Within HSE, N2SiZn [P-4m2, no. 115] is found to have a cell volume per atom of 10.2 Å3/atom.

As2S2Sr3Zn2 [R-3m, no. 166] was studied in r²SCAN+rVV10, where its cell volume per atom equals 24.3 Å3/atom.

Within r²SCAN, Tc2TiV2 [R-3m, no. 166] is found to have a cell volume per atom of 14.1 Å3/atom.

Within r²SCAN+U, AuO4V [C2/c, no. 15] is found to have a cell volume per atom of 15.4 Å3/atom.